Computed values

Compound	System	Method	Remark	Result
α-cristobalite SiO₂(101) with 4.9 single Si-OH groups per nm²	etch step (*NH)3SiF + CH3F(g) → (*NH)2SiF2 + *NH(CH3) (CH3F breaking the Si-N back bond; NH in place of three of the site's O neighbours), surface unit cell of 1.63 nm²	RPBE//r2SCAN+rVV10	r2SCAN+rVV10 missed its lab check on barriers	activation barrier (from the adsorbed state) 2.85 eV; transition-state energy (relative to the separated reactants) 2.85 eV; reverse barrier 2.46 eV
clean Si(001)-2x1	reaction B2H6(g) → BH3* + BH3* (dissociative adsorption; the two halves go to opposite ends of two neighbouring dimers) at whichever two nearby dimer atoms give the lowest path (bare Si and bare Si), surface cell area 2.36 nm²	HSE06-D3(BJ)//r2SCAN+rVV10	r2SCAN+rVV10 missed its lab check on barriers	activation barrier (from an intermediate) 0.84 eV; transition-state energy (relative to the separated reactants) -0.09 eV; reverse barrier 1.04 eV
clean Si₀.₅Ge₀.₅(001)-(2×1) with ain-plane = a_Si (ε = −2.0%)	reaction SiH4(g) → SiH3* + H* (dissociative adsorption) at the two atoms of one dimer (bare Si and bare Si), surface cell area 2.36 nm²	HSE06-D3(BJ)//r2SCAN+rVV10	r2SCAN+rVV10 missed its lab check on barriers; one random arrangement of the alloy	activation barrier (from the adsorbed state) 0.50 eV; transition-state energy (relative to the separated reactants) -0.14 eV; reverse barrier 2.09 eV; overall barrier (largest rise from any state to a later one) 0.50 eV